DFT results

According to rVV10, RbNaZnS2 (space group C2/c) (remark: doubtful: it includes the strain energy of another functional's geometry) has a formation energy per atom of -1.1 eV per atom.
According to GGA-PBEsol, TiZn2Sn (space group P4/mmm) has a bulk resistivity × MFP, directional mean of 15.47 10⁻¹⁶ Ω m², a (ρλ)_ab of 15.32 10⁻¹⁶ Ω m², a c-axis resistivity–mean free path product of 15.79 10⁻¹⁶ Ω m², a Hill-averaged Poisson ratio of 0.252, a v_L (polycrystal) of 5.029 km s⁻¹ and a polycrystalline transverse sound velocity of 2.895 km s⁻¹.